Crystal	Symmetry	Case	Method	Remark	Result
amorphous 5:1:6 indium-gallium-zinc oxide	-	O atom (bonded to 2 In, 1 Ga and 1 Zn; to 1 In, 1 Ga and 1 Zn without the defect; 3.62 Å from the defect) at interstitial H (charge -1; as a hydroxyl; nearest metals In at 2.6 Å, In at 2.6 Å, In at 2.6 Å, Ga at 2.7 Å and Zn at 2.9 Å)	r²SCAN	not checked against measurements; a learned potential made the glass; it may ionize in a larger cell; metals trap two of the electrons, and in HSE06 such forms are almost never as stable as charge +1; includes a lasting rearrangement of the glass; without the cell's charged background, about 0.2 eV higher per unit of positive charge; with the core hole its sign may differ	initial-state O 1s core-level binding energy shift relative to the O average in the defect-free film 0.44 eV; O 1s binding energy shift without final-state effects, relative to the same atom in the absence of the defect 0.24 eV
Ge(100)-(2×1), with one H on each dimer atom	-	reaction Ge-H* + Ti(OiPr)4 → Ge-Ti(OiPr)3* + iPrOH (ligand exchange on a hydrogen-ended surface), 1.28 nm² cell	rev-vdW-DF2//r²SCAN+rVV10	not checked against measurements	adsorption energy before reaction (negative if bound) -0.74 eV; E_rxn (separated products vs. separated reactants) 0.09 eV; reaction energy from separated reactants to adsorbed products, before desorption -0.34 eV; E_des of the gaseous product 0.42 eV
Mg-doped wurtzite ZnS with Mg on 25% of cation sites	-	zero stress, single Zn36Mg12S48 SQS, lowest-energy unconstrained switching path found, 48 f.u. reversed	r²SCAN	not checked against measurements	ferroelectric switching barrier 70.5 meV per formula unit
ZnF2(110)	-	ligand transfer F* + SOCl2 → Cl* + SOFCl, which hands Cl to a top Zn atom (originally bonded to 5 F), surface area of 1.65 nm² per cell	HSE06-D3(BJ)//r²SCAN+rVV10	not checked against measurements	adsorption energy before reaction (negative if bound) -0.90 eV; reaction energy at infinite separation of both reactants and products -0.22 eV; reaction energy from the separated reactants to the adsorbed products, before desorption -0.38 eV; desorption energy (E_des) of the gas-phase product 0.17 eV; reaction energy ΔE = E(separated products) − E(separated reactants), lowest-energy surface structure found -0.32 eV
a free-standing (100) film of 6 cation layers cut from polar orthorhombic (Pca21) HfO2	-	polar axis c, 1×2 cell, bare, doped with 2 Lu for Hf and 1 O vacancy per 51 Å² cell, dopants in the second cation layer	r²SCAN+rVV10	not checked against measurements	mean doping-induced bond-vector change in cation layer 1 from the dopant-side face 0.41 Å; mean doping-induced bond-vector change in cation layer 2 from the dopant-side face 0.33 Å; mean doping-induced bond-vector change in cation layer 3 from the dopant-side face 0.10 Å; mean doping-induced bond-vector change in cation layer 4 from the dopant-side face 0.03 Å; mean doping-induced bond-vector change in cation layer 5 from the dopant-side face 0.01 Å; mean doping-induced bond-vector change in cation layer 6 from the dopant-side face 0.01 Å
aminated monoclinic HfO2(001), with 3.8 bridging NH2 and 3.8 bridging OH per nm², then modified (added HCl: 0.9 per nm²)	-	recoil ejection of Cl from the surface, T = 0 K, cell area A = 1.06 nm², outward recoil ⊥ surface, Cl bound to 1 surface Hf, height −0.25 Å relative to the topmost atom	r²SCAN	-	initial length of the Cl–Hf bond to the surface 2.58 Å; Bader effective charge of the struck chlorine atom before momentum transfer -0.75 e; average Bader charge on the bonded Hf neighbours prior to recoil 2.60 e
Br-doped wurtzite CdS (P6₃mc) with Br on 1.39% of the S sites (2.8×10²⁰ cm⁻³)	-	ordered neutral dopants, r2SCAN+rVV10 lattice parameters of the pristine host, spin-orbit coupling neglected	r²SCAN	not checked against measurements	calculated band gap Eg of the undoped host 1.659 eV
amorphous 1:4:1 indium-gallium-zinc oxide	-	In atom (bonded to 6 O at 2.11 to 2.26 Å), defect-free, melt-quenched sample 5	HSE06 on r²SCAN geometries	such values missed their lab check, which had only other elements; a learned potential made the glass	C_Q (e²qQ/h) of ¹¹⁵In -147 MHz
Ca2Pt2Cd	Immm	single-crystalline, (010) top surface, I ∥ [100], specularity parameter p = 0 at all surfaces	r²SCAN + a Boltzmann size-effect model	not checked against measurements; its bulk resistivity comes from a calculation that missed its lab check	thin-film resistivity at 295 K and 5 nm thickness 20.2 μΩ·cm; thin-film resistivity at 295 K and 10 nm thickness 14.4 μΩ·cm; thin-film resistivity at 295 K and 20 nm thickness 11.4 μΩ·cm
*Ir(CH2CHCH2)2 + *O → *Ir(CH2CHCH2)(CH2CHCH) + *OH on Ir(111)	-	-	r²SCAN+rVV10//rev-vdW-DF2	the same calculation in rev-vdW-DF2 missed its lab check	Ea relative to separately adsorbed reactants 1.22 eV
wurtzite GaN	P63mc	Mn on Ga's site next to interstitial F, charge +1, spin 1, about Cs symmetry, nucleus: Ga with 4 N at 1.93 to 1.98 Å, 3.23 Å from the atom with the most spin, mean of 2 alike	DD-PBE0 on HSE06 geometries	may be spin-contaminated; the isotropic part lacks core polarization	gallium-69 contact hyperfine constant 31.4 MHz; ⁶⁹Ga anisotropic hyperfine parameter b (A∥ = a + 2b) 0.88 MHz
BN	F-43m	V_B-Si_B, charge 0, spin 1, about Cs symmetry, nucleus: B with 4 N at 1.53 to 1.58 Å, 1.53 Å from the atom with the most spin, mean of 2 alike	r²SCAN on HSE06 geometries	-	nuclear quadrupole coupling constant of ¹¹B 0.35 MHz; atomic spin population (Voronoi partitioning) -0.008 electrons
hydroxylated α-Al2O3(0001) (15.3 bridging OH/nm²)	-	O atom (in C4H10AlO4; bonded to C and Al; accepting an H bond from O) of the adsorbed product of the step O-AlMe(OiPr)* + O3 → O-Al(OiPr)(OOOMe)* (earlier: AlMe2(OiPr) monomer binds at O-H and loses Me as CH4), adsorbate coverage of 0.73 per nm²	HSE06 ΔSCF on r²SCAN+rVV10 geometries	its lab check passed, but had no case like this; the product may have lower forms	BE(O 1s) relative to E_vac of the surface prior to adsorption (single-line experimental calibration) 534.65 eV; O 1s binding energy shift relative to the substrate peak 0.49 eV
bare θ-TaN(0001), ending in Ta	-	Hf atom (in Cl2Hf; bonded to 2 Cl, and to 3 Ta of the surface) of reacted HfCl4 (split into Cl2Hf (on Ta) and 2 × Cl (on Ta)), adsorbate coverage of 1.12 per nm²	r²SCAN on r²SCAN+rVV10 geometries	the surface is metastable, as it has a lower form; other products may be lower	net Bader charge of the hafnium atom in the ground state 1.20 e; Bader charge on Hf in the core-hole state, including the charge of the hole 0.72 e; Bader electron gain ΔN of the adsorbate in response to core ionization (overestimates the transferred charge) 1.36
pristine Ru(0001)	-	band of the antisymmetric N-H stretch of NH2 bonded to two Ru (one mode per cell) at the reacting site before the step NH2* → NH* + H* (earlier: NH2 is adsorbed alone), in-plane cell area of 1.0 nm²	r²SCAN+rVV10	not checked against measurements	IR intensity per cell with the field normal to the surface 0.1 km/mol
Cl-Si(100)(2×1) with one Si-Cl bond on each dimer atom	-	one impact of a neutral 75 eV Ar atom, along the surface normal, aimed 0.1 Å off the outermost atom (Cl), line of flight 0.10 Å from Cl located 1.9 Å above the top and 0.67 Å from Si at the top, substrate at 0 K, at maximum projectile force	PBEsol on r²SCAN geometries	not checked against measurements; one trajectory, not a mean	potential energy change ΔE_pot from the resting slab and far-off projectile 37.38 eV
amorphous 5:1:3 indium-gallium-zinc oxide	-	Zn atom (bonded to 4 O at 1.91 to 2.02 Å), defect-free, melt-quenched sample 5	r²SCAN	such values missed their lab check; a learned potential made the glass	⁶⁷Zn NQCC (C_Q) 10.1 MHz; electric-field-gradient (EFG) asymmetry η 0.68
rutile TiO2	P42/mnm	Fe_Ti	HSE	this method missed its lab check on levels	zero-phonon line (ZPL) for hole capture at q = -2 2.60 eV; Franck–Condon shift for hole capture at charge -2 0.82 eV; mean phonon energy of the q → q + 1 hole-capture transition with q = -2 78 meV; lower bound to the Huang-Rhys S factor for hole capture at a centre in charge state -2 10.5; classical hole capture barrier from the configuration coordinate diagram (initial charge -2) 0.95 eV; PL band maximum ħω_max for radiative capture of a VBM hole in charge state -2 1.77 eV
monoanion [Ag(NO3)2(H2O)2]⁻ in water solution	-	roughly seesaw, singlet, ligand bound by 2 O; ligand, in any protonation state: nitrate	ωB97M-V/SMD//B3LYP-D4 with no outer waters	-	lowest silver–ligand O Wiberg bond order 0.06; highest Wiberg index of the Ag–O bonds to the ligand 0.07; Ag–Ow Wiberg bond index (min) 0.14; greatest Ag–Ow Wiberg index among the water ligands 0.15
reaction HfCp2Cl2* → Hf(cyclo[CCHCHCHCH])CpCl2* + H* on Si-terminated HfSi(210) (axes b < c < a)	-	-	harmonic transition-state theory on r²SCAN+rVV10//rev-vdW-DF2	the same calculation in rev-vdW-DF2 missed its lab check on barriers	decadic logarithm of the forward rate coefficient in s⁻¹ at 200 °C 5.8; decadic logarithm of the forward rate coefficient in s⁻¹ at 300 °C 7.0; decadic logarithm of the forward rate coefficient in s⁻¹ at 400 °C 7.8; log10 of the reactive sticking coefficient at 300 °C 0.0
NF3 on defective single-layer MoS2 (unsupported), with 1 in 16 S sites of the top S layer vacant	-	adsorbed without dissociation, 0.72/nm²	rev-vdW-DF2//r²SCAN+rVV10	not checked against measurements; at best metastable, as a reacted form is lower in r2SCAN+rVV10	adsorption energy (negative if bound) -0.18 eV
decomposition of Si3H8* to SiH3SiHSiH3* + H* over silicon-terminated TaSi2(10-12) with preadsorbed bromine (7.9 atoms/nm²)	-	in-plane cell area 1.53 nm²	optB88-vdW//rev-vdW-DF2	the same calculation in rev-vdW-DF2 missed its lab check on clean surfaces' barriers; the surface itself rearranges; an adsorbed state may be short-lived; the layer has a lower arrangement that the search missed; the layer rearranges into a higher form than its reference, and a lower one may exist; may include a further rebuilding of the surface; only an estimate, as no saddle converged	transition-state energy relative to the separately adsorbed products 1.24 eV
gaseous SiMe3(StBu)	-	name: (tert-butanethiolato)trimethylsilane	binary-encounter-Bethe (BEB) theory on G0W0 levels//ωB97X-D3(BJ)	this method missed its lab check	maximum total electron-impact ionization cross section 29.3 Å²
HfZrO4	Pc	Al on Zr's site next to Ta on Hf's site, polar orthorhombic phase, Hf and Zr in alternate (001) planes, charge 0, atom: Ta with 7 O at 1.93 to 2.25 Å, part of the defect	HSE06 ΔSCF on r²SCAN geometries	such values missed their lab check, which had only other elements; the frozen core may make Ta's shifts 10 to 20% too large	Ta 4f core-level binding energy shift relative to substitutional Ta on the Hf site in charge state +1 -0.36 eV
HBr-adsorbed rutile SnO2(110) (surface density 4.7 HBr nm⁻², no preadsorbed species)	-	surface area of 1.29 nm² per cell	HSE06//r²SCAN+rVV10	its electronic state is in doubt; sensitive to the slab's thickness	ΔE_vac vs. the unmodified surface (referenced to the potential deep in the slab) -0.09 eV
4H-SiC	P63mc	Cd on Si's site, 4H polytype, charge 0, spin 1, on the hexagonal site of Si, about Cs symmetry, nucleus: Si with 4 C at 1.86 to 1.89 Å, 1.86 Å from the atom with the most spin	r²SCAN on HSE06 geometries	the isotropic part lacks core polarization	isotropic HFCC of ²⁹Si 9.80 MHz; anisotropic HF interaction constant b for ²⁹Si (defined by A∥ = a + 2b) -0.54 MHz
bare rutile GeO2(110)	-	ordered monolayer of the alcohol C12H26O (R-OH → RO* + H*, R = dodecyl, H* on a surface anion), 2.8 molecules per nm², 1 per cell	rev-vdW-DF2	this kind of calculation missed its lab check; sensitive to the slab's thickness; such changes were mostly too negative	work function change upon coating (vacuum level shift, no band bending) -1.60 eV
diamond (C)	-	Ru_C, charge +1, spin 1/2, about D2d symmetry, nucleus: C with 4 C at 1.53 to 1.54 Å, 5.05 Å from the atom with the most spin, mean of 4 alike	r²SCAN on HSE06 geometries	not a gapped ground state in this method; in a test radical the isotropic part was over 25% off the all-electron value	A_iso(¹³C) 1.51 MHz; axial component b of the carbon-13 hyperfine tensor (A∥ = a + 2b) 0.30 MHz
Si vacancy near the interface of an Al2O3 layer on 4H-SiC(0001)	-	Si-face (0001) 4H-SiC/Al2O3 interface 1, 0.8 Å into the 4H-SiC, 3C+1O coordination	HSE	one site in one model; a metastable level; the defect moves or rebonds away from this site; not converged with the cell's size; this method missed its lab check	thermodynamic transition level ε(-3/-4) relative to the 4H-SiC valence band maximum 1.38 eV; energy of the 4H-SiC CBM above the -3/-4 transition level 1.76 eV; (-3/-4) charge transition level above the VBM of amorphous Al2O3 2.97 eV; trap depth below the conduction band of amorphous Al2O3, -3/-4 transition 2.46 eV
(001)-oriented polar orthorhombic Hf0.5Zr0.5O2 (space group Pca2_1) between short-circuited oxygen-terminated IrO2(100) electrodes	-	8 cation planes thick, ordered alloy, rutile IrO2 strained to fit the film, abrupt single-domain model, polarization counted from cubic fluorite, with 1/2 O removed for each outermost cation at its top interface, polarized toward the top interface, planes counted from the interface that the polarization points away from	r²SCAN+rVV10	not checked against measurements; an electrode reconstructed; the film became distorted at an interface	polar cation–anion off-centring along the film normal in cation layer 2 0.10 Å; polar cation–anion off-centring along the film normal in cation layer 3 0.18 Å; polar cation–anion off-centring along the film normal in cation layer 4 0.18 Å; polar cation–anion off-centring along the film normal in cation layer 5 0.18 Å; polar cation–anion off-centring along the film normal in cation layer 6 0.18 Å; polar cation–anion off-centring along the film normal in cation layer 7 0.17 Å
IrO2	P42/mnm	Ga_Ir	RPBE on r²SCAN geometries	not checked against measurements	Ga impurity formation energy, referenced to bulk Ga and bulk Ir -2.59 eV
Cl on O's site in amorphous Ga-Zn oxide (Ga:Zn = 1:2)	-	at an O site originally bonded to Ga at 1.92 Å, Zn at 1.96 Å, Zn at 1.99 Å, Zn at 2.09 Å	r²SCAN	a learned potential made the glass; not checked against measurements; one site in one model; includes a lasting rearrangement of the glass	Fermi level, counted upwards from the conduction band minimum, at which the ion takes two electrons and parts into a neutral O vacancy and a distant ion (charge +1) 0.29 eV